Computed values

Crystal  Method  Remark  Result
Cl at an interstitial site in amorphous In-Ga-Zn oxide (In:Ga:Zn = 3:2:1 at. ratio)  DD-PBE0  a learned potential made the glass; not checked against measurements; a lower hop is often missed; one hop doesn't show how mobile it is  standard deviation over sites of the lowest single-hop barrier (charge -1, Cl moves to another place) 0.60 eV
an O vacancy holding one H in amorphous In-Ga-Mg oxide (In:Ga:Mg = 1:1:1)  HSE06 hybrid DFT  a learned potential made the glass; not checked against measurements  standard deviation over sites of the lowest single-hop barrier (charge +1, from H on metal to a hydroxyl) 0.29 eV; standard deviation over sites of the lowest single-hop barrier (charge +1, H moves among the metals) 0.65 eV
interstitial H in amorphous In-Mg oxide (In:Mg = 5:1)  r2SCAN meta-GGA  a learned potential made the glass; not checked against measurements  standard deviation over sites of the lowest single-hop barrier (charge +1, the proton moves to another O) 0.17 eV
oxygen interstitial (O_i) in amorphous Ga-Zn oxide with Ga:Zn = 1:2  HSE06 (relaxed in HSE06)  a learned potential made the glass; not checked against measurements; it may sooner change its charge at most sites; a lower hop is often missed  standard deviation over sites of the lowest single-hop barrier (charge 0, the O-O bond passes to another pair of O) 0.33 eV